Simulation summary

| Compound | Case | Method | Remark | Arrhenius Ea for molecular desorption at 250 °C [eV] | Base-10 logarithm of the rate constant for desorption of the intact molecule in s⁻¹ at 150 °C | Base-10 logarithm of the rate constant for desorption of the intact molecule in s⁻¹ at 250 °C | Base-10 logarithm of the rate constant for desorption of the intact molecule in s⁻¹ at 350 °C | Base-10 logarithm of the rate constant for desorption of the intact molecule in s⁻¹ at 450 °C |
|---|---|---|---|---|---|---|---|---|
| amorphous HfO2 with 6.7 OH per nm² | (dimethylamino)dimethyl(3,3,3-trifluoropropyl)silane adsorbed, 1.19 nm² cell | transition-state theory on optB88-vdW//r2SCAN+rVV10 | not checked against measurements; one patch of a glass that a learned potential made | 1.30 | 4.7 | 7.6 | 9.6 | 11.1 |